First-principles data

Si (Fd-3m) substitutionally doped with 1.5×10²¹ cm⁻³ Zn (3.12 at.%), periodic dopants in charge state q = 0, undoped lattice parameters from r2SCAN, w/o SOC / LAK on r²SCAN geometries (remark: not checked against measurements) / energy of the lowest VBM-derived level in the doped crystal relative to the undoped VBM: -0.671 eV / spectral weight w of the lowest-lying state split from the VB edge: 23 % / Ev(doped) − Ev(undoped) for the second-lowest sublevel of the split edge: 0.488 eV / weight of the second-lowest split VBM level in the spectral function: 75 %
BP (F-43m) at 3.12% Mg occupancy of the B site (1.3×10²¹ Mg atoms per cm³), periodic dopants in charge state q = 0, undoped lattice parameters from r2SCAN, w/o SOC / TASK on r²SCAN geometries (remark: not checked against measurements) / E_VBM − EF of the pure host at equal hole concentration with a homogeneous compensating background charge: 0.404 eV